Computed values

Formula; System; Functional; Remark; Mean bulk cation–anion polar displacement along the out-of-plane direction [Å]
a shorted capacitor of tetragonal (P4mm) KNbO3 (001) between Rh-ended RhAl(001) electrodes; 16 cation planes thick, ending in NbO2 below and KO above, CsCl-type RhAl strained to fit the film, abrupt single-domain model, polarized toward the top interface; r2SCAN+rVV10; not checked against measurements; 0.14
wurtzite-type Zn₀.₆₇Mg₀.₃₃O(0001) capacitor with Al-terminated NiAl(001) electrodes at zero bias; 8 cation planes thick, ordered alloy with zigzag chains of the rarer cation, CsCl-type NiAl strained to fit the film, single domain; r2SCAN+rVV10; not checked against measurements; 0.61
wurtzite-type Al₀.₆₇Sc₀.₃₃N(0001) capacitor with Ti-terminated TiN(111) electrodes at zero bias; 8 cation planes thick, ordered alloy with zigzag chains of the rarer cation, rock-salt TiN strained to fit the film, abrupt single-domain model, with Sc in place of all the outermost cations at its top interface, polarized away from the top interface; r2SCAN+rVV10; not checked against measurements; 0.50